Calculated properties

VAlB in Cmcm
functional: PBE
net magnetization: 0.00 μB per atom

UTaN2 in P63/mmc, no spin
functional: r2SCAN
density: 15.47 g/cm^3
cohesive energy: 7.05 eV atom⁻¹
density of states at the Fermi energy: 1.389 per eV per atom